## first intermediate in the aqueous cleavage of the Si-C bond of SiF3-CH3 (a cluster model of a low-k organosilicate) by water (helped by ethylenediamine), 3 further explicit waters, etchant at 1 mol/L, associative path; at this point: adduct
ωB97M-V/SMD//B3LYP-D4 results
Si-C Wiberg bond order (bond to the leaving group): 0.77
intrinsic atomic orbital charge on the central Si: 1.90 e
intrinsic atomic orbital charge on the leaving C: -0.94 e
Si-O Wiberg bond order (new bond): 0.70

## the first transition state in the aqueous cleavage of the Si-C bond of Si(OH)3-CH=CH2 (a cluster model of a low-k film, as made or after a plasma) by acid hydrolysis with H3O⁺, 3 further explicit waters, etchant at 1 mol/L, direct path with no adduct; at this point: H transfer
ωB97M-V/SMD//B3LYP-D4 results
Si-C Wiberg bond order (bond to the leaving group): 0.53
intrinsic atomic orbital charge on the central Si: 1.90 e
intrinsic atomic orbital charge on the leaving C: -0.69 e

## second transition state in the aqueous oxidation of the Si-C bond of Si(OH)3-CH3 (a cluster model of a low-k organosilicate) by HO2⁻, 3 further explicit waters, etchant at 1 mol/L, multistep oxidation; at this point: C-O forms, Si-C breaks, O-O breaks and H transfer
ωB97M-V/SMD//B3LYP-D4 results
remark: probably too high, as this functional overestimates saddles with a long O-O bond
Si-C Wiberg bond order (bond to the leaving group): 0.44
intrinsic atomic orbital charge on the central Si: 1.82 e
intrinsic atomic orbital charge on the leaving C: -0.77 e

## first transition state in the aqueous cleavage of the Si-C bond of Si(OH)3-CH2Cl (a cluster model of a low-k film, as made or after a plasma) by F⁻, 3 further explicit waters, etchant at 1 mol/L, associative path; at this point: Si-F forms
ωB97M-V/SMD//B3LYP-D4 results
Si-C Wiberg bond order (bond to the leaving group): 0.71
intrinsic atomic orbital charge on the central Si: 1.81 e
intrinsic atomic orbital charge on the leaving C: -0.69 e
Si-F Wiberg bond order (forming bond): 0.21

## the second transition state in the aqueous oxidation of the Si-C bond of Si(OH)3-CH2SiH3 (a cluster model of SiC or SiCO) by peracetic acid, 3 further explicit waters, etchant at 1 mol/L, multistep oxidation; at this point: C-O forms, Si-C breaks, O-O breaks and 3 H transfers
ωB97M-V/SMD//B3LYP-D4 results
remark: probably too high, as this functional overestimates saddles with a long O-O bond
Si-C Wiberg bond order (bond to the leaving group): 0.46
intrinsic atomic orbital charge on the central Si: 1.83 e
intrinsic atomic orbital charge on the leaving C: -0.97 e

## first transition state in the aqueous cleavage of the Si-C bond of SiF3-CH3 (a cluster model of a low-k organosilicate) by water, 4 further explicit waters, in pure water, associative path; at this point: Si-O forms
ωB97M-V/SMD//B3LYP-D4 results
Si-C Wiberg bond order (bond to the leaving group): 0.83
intrinsic atomic orbital charge on the central Si: 1.96 e
intrinsic atomic orbital charge on the leaving C: -0.94 e
Si-O Wiberg bond order (forming bond): 0.24

## second transition state in the aqueous cleavage of the Si-C bond of Si(OH)3-C2H5 (a cluster model of a low-k film, as made or after a plasma) by HF, 3 further explicit waters, etchant at 1 mol/L, associative path; at this point: Si-C breaks and H transfer
ωB97M-V/SMD//B3LYP-D4 results
Si-C Wiberg bond order (bond to the leaving group): 0.41
intrinsic atomic orbital charge on the central Si: 1.87 e
intrinsic atomic orbital charge on the leaving C: -0.73 e

## the first transition state in the aqueous cleavage of the Si-C bond of Si(OSiH3)3-CH3 (a cluster model of a low-k organosilicate) by NH2O⁻, 3 further explicit waters, etchant at 1 mol/L, associative path; at this point: Si-O forms
ωB97M-V/SMD//B3LYP-D4 results
Si-C Wiberg bond order (bond to the leaving group): 0.81
intrinsic atomic orbital charge on the central Si: 1.79 e
intrinsic atomic orbital charge on the leaving C: -0.91 e
Si-O Wiberg bond order (forming bond): 0.15

## first transition state in the aqueous cleavage of the Si-C bond of Si(CH2SiH3)F2-CH2SiH3 (a cluster model of SiC or SiCO) by HF2⁻, 3 further explicit waters, etchant at 1 mol/L, associative path; at this point: Si-F forms
ωB97M-V/SMD//B3LYP-D4 results
Si-C Wiberg bond order (bond to the leaving group): 0.82
intrinsic atomic orbital charge on the central Si: 1.79 e
intrinsic atomic orbital charge on the leaving C: -1.10 e
Si-F Wiberg bond order (forming bond): 0.17

## second transition state in the aqueous cleavage of the Si-C bond of SiF3-CH3 (a cluster model of a low-k organosilicate) by HF, 3 further explicit waters, etchant at 1 mol/L, associative path; at this point: Si-O forms, Si-C breaks and 2 H transfers
ωB97M-V/SMD//B3LYP-D4 results
Si-C Wiberg bond order (bond to the leaving group): 0.44
intrinsic atomic orbital charge on the central Si: 2.04 e
intrinsic atomic orbital charge on the leaving C: -0.86 e

## first transition state in the aqueous cleavage of the Si-C bond of Si(OSiH3)(OH)2-CH3 (a cluster model of a low-k organosilicate) by HF2⁻, 3 further explicit waters, etchant at 1 mol/L, associative path; at this point: Si-F forms and H transfer
ωB97M-V/SMD//B3LYP-D4 results
Si-C Wiberg bond order (bond to the leaving group): 0.80
intrinsic atomic orbital charge on the central Si: 1.82 e
intrinsic atomic orbital charge on the leaving C: -0.94 e
Si-F Wiberg bond order (forming bond): 0.14

## second transition state in the aqueous oxidation of the Si-C bond of Si(OSiH3)3-CH3 (a cluster model of a low-k organosilicate) by H2SO5, 3 further explicit waters, etchant at 1 mol/L, its parts already together, multistep oxidation; at this point: C-O forms, Si-C breaks, O-O breaks and H transfer
ωB97M-V/SMD//B3LYP-D4 results
remark: probably too high, as this functional overestimates saddles with a long O-O bond
Si-C Wiberg bond order (bond to the leaving group): 0.58
intrinsic atomic orbital charge on the central Si: 1.80 e
intrinsic atomic orbital charge on the leaving C: -0.79 e